Calculated properties

r2SCAN meta-GGA gives Hf2RhAu3 (space group P4mm, #99) (remark: metallic, and in good metals electrons carry most of the heat) an electronic contribution to the thermal conductivity at 300 K (Wiedemann–Franz law) of 16 W/m-K, a K/G of 3.92, a longitudinal sound velocity v_L of 3.83 km/s, a v_t of 1.67 km/s, a mean sound speed of 1.89 km/s, a Θ_D of 216 K and a minimum lattice contribution to the thermal conductivity of 0.59 W/m-K.

r2SCAN meta-GGA gives ScMg2ZrAg2Au2 (space group P-4m2, #115) (remark: metallic, and in good metals electrons carry most of the heat) an electronic contribution to the thermal conductivity at 300 K (Wiedemann–Franz law) of 26 W/m-K, a K/G of 2.99, a longitudinal sound velocity v_L of 4.09 km/s, a v_t of 1.97 km/s, a mean sound speed of 2.21 km/s, a Θ_D of 248 K and a minimum lattice contribution to the thermal conductivity of 0.64 W/m-K.

r2SCAN meta-GGA gives Ti3GaN (space group Cmcm, #63) (remark: metallic, and in good metals electrons carry most of the heat) an electronic contribution to the thermal conductivity at 300 K (Wiedemann–Franz law) of 24 W/m-K, a K/G of 1.47, a longitudinal sound velocity v_L of 7.56 km/s, a v_t of 4.51 km/s, a mean sound speed of 4.99 km/s, a Θ_D of 624 K and a minimum lattice contribution to the thermal conductivity of 1.6 W/m-K.

r2SCAN meta-GGA predicts that Sc2NiRu3 (space group R-3m, #166) (remark: metallic, and in good metals electrons carry most of the heat) has an electronic contribution to the thermal conductivity at 300 K (Wiedemann–Franz law) of 20 W/m-K, a K/G of 2.92, a longitudinal sound velocity v_L of 5.89 km/s, a v_t of 2.85 km/s, a mean sound speed of 3.21 km/s, a Θ_D of 383 K and a minimum lattice contribution to the thermal conductivity of 1.0 W/m-K.